At the SevenNet-0 (machine-learned potential) level, MgZnSnO4 [No. 74] (+2% biaxial strain in the (001) plane) shows a strain energy per atom of 4.322 meV/atom and a ⟨σ_∥⟩ (tension positive) of 2.789 GPa.
According to MACE-MPA-0+D3(BJ) (machine-learned potential), ZrTiS4 [No. 164] (+1.2% biaxial strain in the (0001) plane) has a strain energy per atom of 3.066 meV/atom and a ⟨σ_∥⟩ (tension positive) of 1.937 GPa.
At the PET-MAD-S 1.6+D3(BJ) (machine-learned potential) level, WS2 [No. 194] (+3% uniaxial strain along [11-20], other dimensions held) shows a strain energy per atom of 12.76 meV/atom and a uniaxial stress σ (positive in tension) of 7.344 GPa.
At the PBE level, InGaAlP3 [No. 156] (+2% biaxial strain in the (0001) plane) (remark: doubtful: it includes the strain energy of another functional's geometry) shows a strain energy per atom of -0.881 meV/atom.